* trigonal Cu2UP2 (space group P-3m1): r2SCAN enthalpy of formation -0.73 eV/atom
* cubic Hg3Te2Cl2 (space group I213): r2SCAN+D4 enthalpy of formation -0.55 eV/atom
* cubic Hg4Ni (space group Im-3m), treated as non-magnetic: r2SCAN+rVV10 computed VBM–CBM gap 0.00 eV
* cubic MnCs2I6 (space group Fm-3m): PBE maximum local moment m_max 3.23 Bohr magnetons, net magnetization 0.00 T, ferromagnetic stabilization energy relative to the lowest competing magnetic order -5 meV per magnetic atom
* neighborite (sodium magnesium fluoride): HSE06 computed VBM–CBM gap 9.56 eV
* Ba2InOsO6 (space group Fm-3m): r2SCAN enthalpy of formation -2.23 eV/atom
* monoclinic ThGe2O6 (space group C2/m): r2SCAN atomic volume 12.4 Å3/atom
* cubic InCuPdMn (space group F-43m): r2SCAN enthalpy of formation -0.30 eV/atom
* rhombohedral FeMnLa2O6 (space group R-3): r2SCAN+U maximum local moment m_max 3.31 Bohr magnetons, net magnetization 0.68 T, ferromagnetic stabilization energy relative to the lowest competing magnetic order 29 meV per magnetic atom
* rhombohedral zirconium nitride bromide (space group R-3m): diffusion Monte Carlo on cohesion (with LDA's fixed nodes, against r2SCAN+rVV10) DMC correction to E_coh -0.04 eV/atom
* Mo2TeBr5 (space group C2/m): r2SCAN+D4 enthalpy of formation -0.64 eV/atom
* NbSBr (space group F-43m): r2SCAN+rVV10 D_calc 5.05 g cm⁻³, energy above the lowest-energy combination of other phases 19 meV atom⁻¹, crystal binding energy relative to isolated atoms 5.03 eV/atom